Calculated properties

a Ge vacancy near the interface of SiO2 on Si0.75Ge0.25(001) strained to Si, 2.1 Å into the Si0.75Ge0.25 from interface 1, at a site bonded to 1 Ge + 3 Si by HSE06 (remark: one site in one model; one charge is only metastable; the defect moves or rebonds away from this site; includes a wider rearrangement of the stack; this method missed its lab check) → transition level above valence band of Si0.75Ge0.25 (+1/0) -0.23 eV, transition level below conduction band of Si0.75Ge0.25 (+1/0) 1.14 eV, transition level above valence band of amorphous SiO2 (+1/0) 3.51 eV, transition level below conduction band of amorphous SiO2 (+1/0) 3.96 eV
ZrF<sub>4</sub> in the amorphous phase, reaction Zr* + 4 F* → Zr vacancy + ZrF4(g) at a top Zr atom (originally bonded to 6 F), simulation cell with a 1.39 nm² cross-section parallel to the surface by rev-vdW-DF2//r2SCAN+rVV10 (remark: not checked against measurements; one site of one small amorphous model) → desorption energy of the etch product 2.39 eV